First-principles data

HSE06 on r²SCAN geometries predicts that an O vacancy (charge +1) in amorphous GaZnO_x (Ga/Zn = 2/1) (remark: not checked against measurements; a learned potential made the glass; such forms are almost never the stable ones; some sites may ionize in a larger cell) has an rms width of the whole ESR spectrum from In, Ga and H hyperfine splittings (mean of 24 sites) of 82.8 mT, a total In, Ga and H hyperfine broadening of the ESR signal (1σ), lowest of 24 sites of 28.6 mT, a standard deviation σ of the entire electron paramagnetic resonance spectrum due to indium, gallium and hydrogen hyperfine splittings, largest of 24 sites of 137.9 mT and a 1σ spread of ΔB$_{rms}$ for the full ESR pattern from In, Ga and H hyperfine splittings (24 sites) of 29.5 mT. r²SCAN+rVV10 gives tungsten cluster (5 atoms) on SiO$_{2}$ (α-cristobalite, (101) surface, 4.9 Si-CH$_{3}$ per nm²) (lowest-energy geometry found, no chemical reaction with the support) (remark: this method missed its lab check; rests on an intact structure that is metastable against reacting with the surface) an island binding energy per atom with respect to well-separated adatoms (> 0 if bound) of 3.83 eV, a binding energy of one atom to the rest of the adsorbed cluster, relative to an isolated adatom (positive if bound) of 5.83 eV and a ΔE of fission into supported clusters of size 3 and 2 of 7.14 eV.